Calculated properties

With EV93, we obtain for rhombohedral CdIn2SiO6 [R3] a calculated smallest direct gap of 2.050 eV. Calculations on tetragonal ordered Sc0.5Al0.5N [P4/nmm] (at 1.5 GPa) with SOGGA (remark: doubtful: the gap is so narrow that the bands may be crossed or inverted) yield a calculated smallest direct gap of 0.055 eV. Calculations on monoclinic ScGe2SbS5 [Cm] with HSE yield a calculated smallest direct gap of 1.748 eV. Calculations on tetragonal LuSi2NbO8 [I-4] with DFT-LDA yield a calculated smallest direct gap of 2.688 eV. With DFT-LDA, we obtain for alpha-Ga2O3 ((10-10) biaxial strain, ε∥ = -3.6%, ε⊥ = 0) a calculated smallest direct gap of 3.853 eV. When unstrained Ga2O3 (α (corundum), R-3c) is measured, the smallest direct gap is 5.3 eV. Calculations on orthorhombic BaSrZnAs2 [Cmc21] with GGA-PBEsol yield a calculated smallest direct gap of 0.455 eV. Calculations on monoclinic K2Cd2OSe2 [C2/m] ((010) biaxial strain, ε∥ = +3%, ε⊥ = 0) with GGA-PBEsol yield a calculated smallest direct gap of 1.137 eV. Calculations on tetragonal MgInAlTe4 [I-4] (under uniaxial strain of -1% in the [100] direction) with HSE yield a calculated smallest direct gap of 2.349 eV. Calculations on monoclinic PdSiS3 [C2/m] (under uniaxial strain of -0.75% in the [010] direction) with HSE yield a calculated smallest direct gap of 2.579 eV. With GGA-PBEsol, we obtain for triclinic InHHfF6 [P1] a calculated smallest direct gap of 4.405 eV. Calculations on zircon-type HfSiO4 (shear strain of +1.5% between the [110] and [001] directions) with mTASK yield a calculated smallest direct gap of 7.518 eV. Calculations on hexagonal NaZnP [P63/mmc] with SCAN0 yield a calculated smallest direct gap of 2.926 eV. Calculations on trigonal ordered Mg0.5Cd0.5S0.25Se0.75 [P3m1] ((11-20) plane strained biaxially by +1%) with DD-r2SCANH yield a calculated smallest direct gap of 2.838 eV. With TASK, we obtain for triclinic CuAg3Si2Se6 [P1] (at 1 GPa) a calculated smallest direct gap of 1.747 eV. With GW (G0W0 from PBEsol), we obtain for trigonal Sc2O2S [P-3m1] (under uniaxial strain of -1.5% in the [0001] direction) a calculated smallest direct gap of 4.327 eV. With GW (G0W0 from HSE06), we obtain for RbLiCd3O4 [Cm] (+1% uniaxial strain along [010]) a calculated smallest direct gap of 2.322 eV.